crystal; system; method; result
gaseous Ti(C15H27Si)2 (C15H27Si has SMILES Cc1c(C)c([Si](C)(C)C(C)(C)C)[c-](C)c1C); from the crystal with space group P21/c, 2 formula units per primitive cell, an ordered model of a disordered crystal; rev-vdW-DF2; "total dipole moment 0.68 D; average Ti–C bond length 2.330 Å"
gaseous YBr2; name: yttrium dibromide; ωB97M-V without VV10//ωB97X-D3(BJ); total dipole moment 2.80 D